Simulation summary

SrLaCoH6 (#216), neutral native lanthanum interstitial, 36 atoms/cell by DFT-PBEsol → density of states within about 0.4 eV of the Fermi level 0.388 states/eV per atom, spin polarisation near the Fermi level 1.09 %, largest spin moment on one atom 0.738 μB
γ-Si3N4, palladium replacing silicon (6-fold site), Pd doping level: 4.17% by PBEsol+DMFT → largest lasting moment of a d shell in the paramagnet 0.000 μB, largest instantaneous moment of a d shell 1.074 μB
MnAl2 (#70), neutral carbon interstitial defect, Al-rich limit, 24-atom supercell by PET-OMat-S (machine-learned potential) → defect formation energy 0.63 eV
CuAg3Sn2S4Se2 (#1) by TM (remark: doubtful: it includes the strain energy of another functional's geometry) → energy of formation -0.20 eV/atom
K2NiF4-type Ca2SiO4 (I4/mmm), (100) surface, 8.9 Å film by r²SCAN+D3(BJ) → electron affinity 1.20 eV
MgCN2 (#194), (11-20) slab, film 8.1 angstroms in thickness by DFT-HSE06 → surface energy 0.74 J/m2
Y3CuAl3Ge2 (#189), (10-10) slab, film 6.0 angstroms in thickness by DFT-HSE06 (remark: doubtful: it includes the strain energy of another functional's geometry) → surface energy 1.18 J/m2
YPtSn (#157), lanthanum replacing yttrium, 1 in every 9 substituted by DFT-r2SCAN → lattice constant a 7.506 Å, lattice constant c 4.040 Å, mean distance from the doped site to its 11 nearest neighbours 3.239 Å, change in volume per atom 1.186 %
Co2Pd2Ni (#160), (11-20) slab, film 7.8 angstroms in thickness by EAM (force field) → surface energy 1.84 J/m2
Mg12B23C (#12), close dopant pair by DFT-r2SCAN → density of states within about 0.4 eV of the Fermi level 0.200 states/eV per atom, interaction energy of the pair (negative for attraction) 0.562 eV
TiCu2 (#63) by HISS → density of states within about 0.4 eV of the Fermi level 0.273 states/eV per atom
CaLaY2In8 (#160) by DFT-r2SCAN → energy of formation -0.50 eV/atom
CrIr2Rh (#139), neutral vacancy on the iridium sublattice, 32 atoms/cell by DFT-PBEsol → density of states within about 0.4 eV of the Fermi level 1.070 states/eV per atom, spin polarisation near the Fermi level 13.49 %, net spin moment of the cell 8.602 μB, largest spin moment on one atom 1.452 μB
W2Al (P-3m1), (11-20) surface, 13.3 Å film by MS-PBEl (remark: doubtful: it includes the strain energy of another functional's geometry) → surface energy 2.67 J/m2
HgZn2S2Te (#44), (100) slab, film 6.0 angstroms in thickness by DFT-r2SCAN → ionization energy 5.73 eV
La2Au3ZnGa4 (#115), neutral vacancy on the gallium sublattice (site 3 of 3), relative to the pure elements, supercell of 30 atoms by DFT-r2SCAN → defect formation energy 1.80 eV
1T-HfTe2, strontium replacing hafnium, 1 in every 9 substituted by DFT-r2SCAN (remark: doubtful: it includes the strain energy of another functional's geometry) → substitution energy 0.48 eV
LaRh6Si3Sb (#187), neutral vacancy on the rhodium sublattice (4-fold site), 33 atoms/cell by DFT-r2SCAN → mean outward shift of the defect site's first shell of neighbours 0.010 Å, largest shift of a host atom 0.177 Å
PbZn3S4 (#215), indium replacing lead, 1 in every 4 substituted by TASK → calculated widest gap near the Fermi level 1.936 eV, calculated gap between filled and empty levels 0.000 eV
HfNbIn (#107), (110) slab, film 12.5 angstroms in thickness by DFT-r2SCAN → density of states within about 0.2 eV of the Fermi level 1.319 states/eV per atom
In4P2AsSb (Amm2), Se substituting for As (site 2 of 2), 1 in 4 by DFT (LDA) → calculated gap between filled and empty levels 0.000 eV
Mg2CrRh5B2 (#127) by r²SCAN+rVV10 (remark: not the ground state) → density of states within about 0.4 eV of the Fermi level 0.458 states/eV per atom, spin polarisation near the Fermi level 38.27 %, largest spin moment on one atom 2.816 μB
gamma′-TiCo3, gallium replacing cobalt, 1 in every 24 substituted by DFT-r2SCAN (remark: doubtful: the cells may differ in a second way, such as a distortion that only some of them made, so their differences needn't come from the stated change) → substitution energy -0.45 eV
ScTi2Ga4 (#139), neutral antisite gallium on the scandium sublattice, relative to the pure elements, supercell of 28 atoms by DFT-HSE06 (remark: doubtful: it includes the strain energy of another functional's geometry) → defect formation energy 2.79 eV